Within B3LYP-D4/C-PCM with no outer waters, aqueous [Hf(C6H5O7)(OH)2(H2O)2]⁻ (capped octahedral, singlet, ligand bound by 1 alcohol O and 2 carboxyl O, protonated at carboxyl O; ligand, in any protonation state: citrate) is found to have a bond length from Hf to the ligand's alcohol O of 2.118 Å, a shortest bond length from Hf to the ligand's carboxyl O of 2.155 Å, a longest bond length from Hf to the ligand's carboxyl O of 2.237 Å, a bond length from Hf to hydroxide of 2.042 Å and a bond length from Hf to water of 2.348 Å.
Within B3LYP-D4/C-PCM with no outer waters, [Hf(C4H3O6)(OH)3(H2O)]²⁻ in aqueous solution (distorted octahedral, singlet, ligand bound by 1 alcohol O and 1 carboxyl O, protonated at alcohol O; ligand, in any protonation state: L-tartrate) is found to have a bond length from Hf to the ligand's alcohol O of 2.068 Å, a bond length from Hf to the ligand's carboxyl O of 2.235 Å, a shortest bond length from Hf to hydroxide of 2.034 Å, a longest bond length from Hf to hydroxide of 2.064 Å and a bond length from Hf to water of 2.317 Å.